HSE06 on r2SCAN geometries predicts that a Zn atom (bonded to 4 O at 1.90 to 2.01 Å) in InGaZnO4 (amorphous, low density, 5.24 g/cm³) (pristine, quenched model 3) (remark: such values missed their lab check; a learned potential made the glass) has a C_Q(⁶⁷Zn) of -15.7 MHz.
HSE06 on r2SCAN geometries predicts that a Zn atom (bonded to 4 O; 3.37 Å from the defect) at interstitial H (charge +1; as a hydroxyl; nearest metals Zn at 2.5 Å, Zn at 2.5 Å, Zn at 2.5 Å, Zn at 2.9 Å and Ga at 2.9 Å) in amorphous ternary oxide containing gallium and zinc in a mole ratio of 1 to 2 (remark: such values missed their lab check; a learned potential made the glass) has a C_Q(⁶⁷Zn) of -12.7 MHz.
r2SCAN with semicore states gives a Zn atom (bonded to 5 O at 1.92 to 2.16 Å) in amorphous 4:1:1 indium-gallium-zinc oxide (pristine, quenched model 2) (remark: such values missed their lab check; a learned potential made the glass) a C_Q(⁶⁷Zn) of -19.2 MHz.
LAK on r2SCAN geometries gives a Zn atom (bonded to 4 O at 1.87 to 2.13 Å) in amorphous In-Ga-Zn oxide (In:Ga:Zn = 1:3:2) (defect-free, quenched sample 3) (remark: such values missed their lab check; a learned potential made the glass) a C_Q(⁶⁷Zn) of 29.6 MHz.
LAK on r2SCAN geometries predicts that a Zn atom (bonded to 4 O; 3.48 Å from the defect) at interstitial H (charge -1; as H on metal; nearest metals In at 1.8 Å, Ga at 1.9 Å, Zn at 3.3 Å, In at 3.4 Å and In at 3.4 Å) in amorphous 2:2:1 indium-gallium-zinc oxide (remark: such values missed their lab check; a learned potential made the glass; usually not the lowest form at this charge; includes a lasting rearrangement of the glass) has a C_Q(⁶⁷Zn) of 12.0 MHz.
LAK on r2SCAN geometries gives a Zn atom (bonded to 4 O; 3.07 Å from the defect) at an O vacancy holding one H (charge -1; as H on metal; the missing O was bonded to 3 In and 1 Zn; nearest metals In at 1.7 Å, Zn at 2.0 Å, Zn at 2.2 Å, Zn at 2.7 Å and Zn at 3.0 Å) in amorphous In-Zn oxide (In:Zn = 1:3) (remark: such values missed their lab check; a learned potential made the glass; it may ionize in a larger cell; metals trap two of the electrons, and in HSE06 such forms are almost never as stable as charge +1) a C_Q(⁶⁷Zn) of 12.4 MHz.
LAK on r2SCAN geometries predicts that a Zn atom (bonded to 5 O at 1.95 to 2.18 Å) in amorphous ternary oxide containing gallium and zinc in a mole ratio of 5 to 1 (pristine, quenched model 1) (remark: such values missed their lab check; a learned potential made the glass) has a C_Q(⁶⁷Zn) of 21.7 MHz.
DFT-r2SCAN predicts that a Zn atom (bonded to 4 O; 3.87 Å from the defect) at an O vacancy (charge +2; the missing O was bonded to 1 In and 3 Zn; nearest metals Zn at 2.0 Å, Zn at 2.0 Å, Zn at 2.3 Å, In at 2.4 Å and In at 3.3 Å) in amorphous In-Ga-Zn oxide (In:Ga:Zn = 1:1:2) (remark: such values missed their lab check; a learned potential made the glass; includes a lasting rearrangement of the glass) has a C_Q(⁶⁷Zn) of -22.3 MHz and a quadrupole asymmetry parameter η of 0.83.
HSE06 on r2SCAN geometries gives a Zn atom (bonded to 3 O; to 4 O without the defect; 2.29 Å from the defect) at an O vacancy holding two H (charge +2; as one H on metal and a hydroxyl; the missing O was bonded to 1 Ga and 3 Zn; nearest metals Ga at 1.8 Å, Zn at 2.1 Å, Zn at 2.3 Å, Zn at 2.8 Å and Zn at 3.3 Å) in amorphous 1:3:6 indium-gallium-zinc oxide (remark: such values missed their lab check; a learned potential made the glass; the structure isn't a minimum in HSE06) a C_Q(⁶⁷Zn) of 54.0 MHz.
HSE06 on r2SCAN geometries gives a Zn atom (bonded to 4 O; 2.95 Å from the defect) at an O vacancy holding one H (charge +1; as H on metal; the missing O was bonded to 1 In, 1 Ga and 1 Zn; nearest metals In at 1.8 Å, Zn at 2.5 Å, Ga at 2.6 Å, In at 3.2 Å and Zn at 3.4 Å) in amorphous In-Ga-Zn oxide (In:Ga:Zn = 1:1:4) (remark: such values missed their lab check; a learned potential made the glass) a C_Q(⁶⁷Zn) of 26.4 MHz.
DFT-r2SCAN predicts that a Zn atom (bonded to 3 O; to 4 O without the defect; 1.73 Å from the defect) at an O vacancy holding one H (charge -1; as H on metal; the missing O was bonded to 2 In and 2 Ga; nearest metals In at 1.5 Å, Zn at 1.7 Å, In at 2.3 Å, Ga at 2.8 Å and Ga at 3.7 Å) in amorphous 4:2:3 indium-gallium-zinc oxide (remark: such values missed their lab check; a learned potential made the glass; metals trap two of the electrons, and in HSE06 such forms are almost never as stable as charge +1; the sign means little, as η is near 1) has a C_Q(⁶⁷Zn) of 20.0 MHz and a quadrupole asymmetry parameter η of 0.97.
HSE06 on r2SCAN geometries gives a Zn atom (bonded to 4 O; 2.67 Å from the defect) at interstitial H (charge +1; as a hydroxyl; nearest metals Zn at 2.3 Å, Zn at 2.4 Å, Zn at 2.5 Å, Zn at 2.7 Å and Zn at 2.7 Å) in amorphous ternary oxide containing gallium and zinc in a mole ratio of 1 to 5 (remark: such values missed their lab check; a learned potential made the glass; includes a lasting rearrangement of the glass; the sign means little, as η is near 1) a C_Q(⁶⁷Zn) of -17.6 MHz.
DFT-r2SCAN gives a Zn atom (bonded to 4 O; 3.48 Å from the defect) at interstitial H (charge -1; as a hydroxyl; nearest metals Zn at 2.3 Å, Zn at 2.6 Å, Zn at 2.6 Å, Zn at 2.6 Å and Zn at 2.7 Å) in amorphous ternary oxide containing indium and zinc in a mole ratio of 1 to 2 (remark: such values missed their lab check; a learned potential made the glass; it may ionize in a larger cell; metals trap two of the electrons, and in HSE06 such forms are almost never as stable as charge +1) a C_Q(⁶⁷Zn) of -7.5 MHz and a quadrupole asymmetry parameter η of 0.88.
DFT-r2SCAN gives a Zn atom (bonded to 5 O; 3.18 Å from the defect) at interstitial H (charge -1; as H on metal; nearest metals In at 1.9 Å, Zn at 1.9 Å, Zn at 2.4 Å, In at 2.5 Å and Ga at 3.2 Å) in amorphous 5:1:6 indium-gallium-zinc oxide (remark: such values missed their lab check; a learned potential made the glass; usually not the lowest form at this charge) a C_Q(⁶⁷Zn) of -19.2 MHz and a quadrupole asymmetry parameter η of 0.58.
LAK on r2SCAN geometries gives a Zn atom (bonded to 4 O; 3.21 Å from the defect) at an O vacancy holding one H (charge +1; as H on metal; the missing O was bonded to 2 In and 1 Ga; nearest metals Ga at 1.8 Å, In at 2.2 Å, In at 2.4 Å, Ga at 3.4 Å and Zn at 3.5 Å) in amorphous 3:1:2 indium-gallium-zinc oxide (remark: such values missed their lab check; a learned potential made the glass) a C_Q(⁶⁷Zn) of 23.8 MHz.
HSE06 on r2SCAN geometries gives a Zn atom (neighbours O at 1.92, 1.95 and 1.98 Å; H at 1.74 Å; nearest metal In at 3.21 Å; 1.74 Å from the defect) at an O vacancy holding two H (charge 0; as two H on metals; the missing O was bonded to 3 In and 1 Zn; nearest metals In at 2.0 Å, In at 2.5 Å, Zn at 2.5 Å, In at 2.7 Å and In at 2.8 Å) in amorphous 5:1:3 indium-gallium-zinc oxide (remark: such values missed their lab check; a learned potential made the glass; includes a lasting rearrangement of the glass; the sign means little, as η is near 1) a C_Q(⁶⁷Zn) of -15.4 MHz and a quadrupole asymmetry parameter η of 0.85.
DFT-r2SCAN gives a Zn atom (with a share of the trapped electrons; neighbours O at 1.99, 2.06 and 2.14 Å; nearest metal Zn at 2.50 Å; 1.78 Å from the defect) at an O vacancy (charge 0; the missing O was bonded to 1 In, 1 Ga and 2 Zn; nearest metals Zn at 1.6 Å, Ga at 1.8 Å, Zn at 1.8 Å, In at 2.9 Å and Zn at 3.4 Å) in amorphous 2:1:2 indium-gallium-zinc oxide (remark: such values missed their lab check; a learned potential made the glass) a C_Q(⁶⁷Zn) of 20.7 MHz and a quadrupole asymmetry parameter η of 0.39.
LAK on r2SCAN geometries gives a Zn atom (bonded to 4 O; 2.40 Å from the defect) at interstitial H (charge +1; as a hydroxyl; nearest metals Zn at 2.4 Å, Zn at 2.4 Å, Zn at 2.5 Å, Ga at 2.6 Å and Ga at 2.7 Å) in amorphous ternary oxide containing gallium and zinc in a mole ratio of 1 to 1 (remark: such values missed their lab check; a learned potential made the glass; includes a lasting rearrangement of the glass) a C_Q(⁶⁷Zn) of -15.2 MHz.